Se-substituted R3m InGaZnO4 (O-site fraction 1.56%, dopant density 7.7×10²⁰ cm⁻³), Ga and Zn in separate layers, periodic neutral dopants, site beside 1 Ga and 3 Zn, undoped r2SCAN lattice, site symmetry 3m, no SOC by DFT-r2SCAN (remark: not checked against measurements; another form is close in energy, and other methods may prefer it) → rms electron–impurity matrix element times supercell volume at momentum transfer 0.60 Å⁻¹, 1.09 eV from the band edge 8 eV Å³
otherwise bare anatase TiO2(001) slab carrying 3.1 adsorbed HCl per nm², cell area 1.28 nm² by r²SCAN+rVV10 (remark: a rebuilt layer, which a real surface needn't reach; from a provisional projection; the starting surface has a lower form) → average ICOHP of the intact O–Ti back bonds before surface modification (lifted surface O bonded to 2 added H) -7.91 eV, ⟨ICOHP⟩ of intact O–Ti back bonds after modification (lifted surface O carrying 2 added H) -2.89 eV
α-gallium oxide, substitutional aluminum on the gallium site, neutral charge state by HSE06 (partly with r²SCAN force constants) + T-matrix (remark: not checked against measurements) → lowest frequency of resonant phonon scattering, identified from phase shifts, sharp or broad 8.7 THz
amorphous In-Ga oxide (In:Ga = 2:1), O atom (bonded to 3 In; 3.77 Å from the defect) at an O vacancy (charge 0; the missing O was bonded to 3 In and 1 Ga; nearest metals In at 2.0 Å, In at 2.1 Å, In at 2.1 Å, Ga at 2.3 Å and Ga at 4.0 Å) by DFT-r2SCAN (remark: such values missed their lab check; a learned potential made the glass; it may ionize in a larger cell) → oxygen-17 quadrupolar coupling C_Q -5.52 MHz, EFG asymmetry parameter η 0.80
Si2N2O (amorphous), reaction Si-O + H2S → Si-SH + H-O of one molecule with one Si-O bond, local geometry of one site picked for low-energy transition and final states: 1.63 Å bond from the attacked Si (3 O and 1 N ligands) to the leaving O (bound to 2 Si, 120° apart) by rev-vdW-DF2 on r²SCAN+rVV10 geometries (remark: the same calculation in r2SCAN+rVV10 missed its lab check on reaction energies; a learned potential made the glass; the attacked bond doesn't fully break) → ΔE_rxn (vs. free molecule + empty glass, negative = favourable) 0.01 eV
amorphous Ga-Zn oxide (Ga:Zn = 5:1), O atom (bonded to 2 Ga; to 2 Ga and 1 Zn without the defect; 1.68 Å from the defect) at interstitial H (charge -1; as a hydroxyl; nearest metals Zn at 2.2 Å, Ga at 2.6 Å, Ga at 2.7 Å, Ga at 2.8 Å and Ga at 2.9 Å) by LAK on r²SCAN geometries (remark: such values missed their lab check; a learned potential made the glass; metals trap two of the electrons; includes a lasting rearrangement of the glass) → oxygen-17 quadrupolar coupling C_Q -4.21 MHz
(110) surface of tungsten with a 2×1 superstructure of oxygen in threefold hollows at half-monolayer coverage, C atom (in C2H6Al; bonded to 3 H and Al; one of 2 alike) of the adsorbed product of the step AlMe3 → AlMe2* + Me*, areal coverage of 0.88 per square nanometer by r²SCAN ΔSCF on r²SCAN+rVV10 geometries (remark: its lab check passed, but had no case like this; the product may have lower forms) → EB(C 1s) (EF = 0, calibrated to one experimental line) 283.20 eV
Si(NH2)3-NH2 (silicon nitride cluster model) + OH⁻ in water at the first intermediate of Si-N cleavage, 1 further explicit water, etchant at 1 mol/L, associative path; at this point: adduct by ωB97M-V/SMD//B3LYP-D4 → Wiberg bond index of the Si–N bond to the leaving group 0.73, IAO charge on the central Si atom 1.69 e, IAO partial charge of the leaving nitrogen atom -1.06 e, Wiberg bond index (WBI) for the new Si-O bond 0.50
In-Zn-O in the amorphous phase (In:Zn at. ratio 2:1), In atom (bonded to 5 O; 2.76 Å from the defect) at an O vacancy holding two H (charge 0; as two H on metals; the missing O was bonded to 4 In; nearest metals In at 1.9 Å, In at 2.1 Å, In at 2.4 Å, In at 2.6 Å and In at 3.4 Å) by DFT-r2SCAN (remark: such values missed their lab check, which had only other elements; a learned potential made the glass) → indium-115 quadrupolar coupling C_Q -198 MHz, EFG asymmetry parameter η 0.38
In2O3 (amorphous), reaction In-O + HCl → In-Cl + H-O of one molecule with one In-O bond, one site picked for a low TS, d(In–O) = 2.21 Å, CN(attacked In) = 5 O, CN(leaving O) = 4 In, ∠In–O–In = 91°, 97°, 155° to the bond by r²SCAN+rVV10 (remark: this method missed its lab check on reaction energies; a learned potential made the glass; other bonds change too; the search is unsure in glasses with a metal; the molecule falls apart with no barrier; includes a lasting rearrangement of the glass) → G(products) − G(reactants) at 25 °C with each gas at 1 bar 0.47 eV, G(products) − G(reactants) at 400 °C with each gas at 1 bar 1.07 eV, G(products) − G(reactants) at 900 °C with each gas at 1 bar 1.85 eV
Ge at the Σ13 (320)[001] symmetric tilt grain boundary in fcc Cu, solute coverage of one atom per 0.69 nm² by RPBE (remark: the same calculation in r2SCAN missed its lab check) → energy change on moving the solute from a substitutional site in bulk Cu to the most stable segregation site -0.22 eV
PbGeSSe in SnS-type monolayer form, Ge and S up, Pb and Se down, uniform polarization reversal at fixed lattice by HSE06 on r²SCAN+rVV10 geometries (remark: not checked against measurements; not at this method's own saddle) → barrier to polarisation reversal 341.63 meV per 4-atom cell
O_i near the SiO2/Al0.25Ga0.75N interface, both polar faces of Al0.25Ga0.75N, 5.1 Å into the Al0.25Ga0.75N from interface 2, the N face, (000-1), of Al0.25Ga0.75N against SiO2, bonded to 2 Al + 2 Ga at charge +2, bonded to 3 Al at charge -2 by DFT-HSE06 (remark: one site in one model; not converged with the cell's size; this method missed its lab check; includes rebonding) → mass-weighted distortion ΔQ (0/-2) 10.9 amu^½ Å
isolated slab with 6 metal-atom layers built from bulk ferroelectric Pca21 HfO2 in the (100) orientation, c is the polar axis, 1×2 cell, bare, 1 Ta substituting Hf plus 1 N substituting O per 51 Å² cell, in the second cation layer by r²SCAN+rVV10 (remark: this method missed its lab check; the doped film is only metastable; the doped film is only metastable with the dopants in the middle) → Ta segregation energy relative to the central layer of the film, negative for favorable segregation -0.201 eV per Ta
(Sr, Ta)-codoped t-Hf0.5Zr0.5O2 (P42/nmc) with dopants on 6.25% and 12.5% of cation sites, respectively, cell and ions relaxed to zero stress, single Hf13Zr13Ta4Sr2O64 SQS cell by r²SCAN+rVV10 (remark: the tetragonal cell is distorted, and is tetragonal only on average) → mean Z* of Ta 6.29 e, mean Z* of Hf 5.32 e, mean Z* of Zr 5.41 e, mean Z* of Sr 2.60 e, mean Z* of O -2.65 e
Sr/Hf co-doped BaTiO3 perovskite (4 Sr replacing Ba and 4 Hf replacing Ti per 8 f.u.), stress-free P1 structure, one SQS configuration, axes of the pseudocubic cell with a ≤ b ≤ c by DFT (LDA) (remark: not checked against measurements) → lattice parameter along the a axis 3.986 Å, b-axis length 4.005 Å, lattice parameter c 4.009 Å, volume per f.u. 64.01 Å^3, ⟨B–X–B⟩ angle (B = octahedral cation, X = bridging anion) 167.5 degrees, largest cell-angle deviation Δθ_max from 90° 0.2 degrees
4H-silicon carbide, substitutional tantalum on the silicon site, 4H polytype, charge 0, spin 1/2, on the quasi-cubic site of Si, about C1 symmetry, nucleus: Si with 4 C at 1.86 to 1.91 Å, 3.04 Å from the atom with the most spin by DFT-HSE06 (remark: not fully relaxed; the isotropic part lacks core polarization) → isotropic part of the ²⁹Si hyperfine tensor -75.3 MHz, anisotropic HF interaction constant b for ²⁹Si (defined by A∥ = a + 2b) -1.90 MHz
dissociation of adsorbed CHCHCHCHCHCH into adsorbed CHCHCHCCHCH and H on Rh(100) by rev-vdW-DF2 (remark: this method missed its lab check) → transition-state energy relative to the adsorbed reactant 0.55 eV
O-vacancy defect near the interface of an amorphous La2O3 film on amorphous SiO2, 1.2 Å into the amorphous SiO2 from interface 1, total charge 0, reaction: Si-Si + a free H atom → Si• + H-Si, or a bridge of H by r²SCAN + harmonic transition-state theory (remark: one path at one site in one model; may include a change elsewhere in the stack; only H's modes are counted; no tunnelling; not checked against measurements) → kH/kD for the reverse reaction at 125 °C 4.3, kH/kD for the reverse reaction at 400 °C 2.3
hydroxylated α-Al2O3(0001) slab carrying 15.3 bridging OH groups per square nanometer of surface, O atom (in C4H10O2Sb; bonded to C and Sb; accepting an H bond from O; one of 2 alike) of the adsorbed product of the step O-H* + Sb(OEt)3 → O-Sb(OEt)2* + EtOH, areal coverage of 0.73 per square nanometer by HSE06 ΔSCF on r²SCAN+rVV10 geometries (remark: its lab check passed, but had no case like this; the product may have lower forms; less sure, as electrons probably drifted into a level that the hole pulls down) → binding energy Eb of the oxygen 1s level with respect to the vacuum level of the surface without adsorbates (calibrated to one measured line) 535.35 eV, ΔEB(O 1s) relative to the substrate line 1.20 eV
initially unpassivated niobium (110) surface with oxygen adsorbed to an areal density of 3.3 atoms/nm², reaction 1/2 O2(g) → O(surface), cell area 0.92 nm² by rev-vdW-DF2//r²SCAN+rVV10 (remark: r2SCAN+rVV10 missed its lab check) → integral reaction energy at this coverage, averaged from zero coverage -4.98 eV, mean energy of reaction for raising the coverage from 1.1 per nm² to this value -5.03 eV
rutile germanium dioxide (space group P42/mnm, no. 136), pair made of substitutional arsenic on the germanium site and an oxygen vacancy, charge 0, spin 1/2, about Cs symmetry, nucleus: O with 2 Ge at 1.84 to 1.85 Å and 1 As at 2.00 Å, 3.49 Å from the atom with the most spin, mean of 2 alike by DFT-HSE06 (remark: this charge is never the stable one) → ¹⁷O A_iso -17.9 MHz, ¹⁷O dipolar hyperfine coupling T (A∥ = a_iso + 2T) -2.81 MHz, ¹⁷O quadrupolar coupling constant CQ 7.64 MHz, EFG asymmetry parameter η 0.12, atomic spin population (Voronoi partitioning) 0.017 electrons, spin-up minus spin-down s occupation in the atom's PAW sphere 0.002 electrons
isolated Bi adatom at the A-type step (square microfacet) of Os(0001) by transition-state theory on PBEsol with r²SCAN+rVV10's prefactor (remark: the same calculation in r2SCAN+rVV10 missed its lab check on barriers) → per-path rate constant for interlayer hopping down the step at 25 °C 1e+09 s⁻¹, per-path rate constant for interlayer hopping down the step at 100 °C 4.1e+09 s⁻¹, per-path rate constant for interlayer hopping down the step at 250 °C 2e+10 s⁻¹, per-path rate constant for interlayer hopping down the step at 400 °C 4.9e+10 s⁻¹
Fe(110) with an adatom, reaction FeCl2(CO)* → FeCl2(CO)(g) at the added Fe atom (originally bonded to 4 Fe), 1.44 nm² cell by rev-vdW-DF2//r²SCAN+rVV10 (remark: not checked against measurements; a ligand lies nearer to the terrace than to the adatom; a state may be metastable) → energy cost of releasing the etch product from the surface into the gas phase 4.89 eV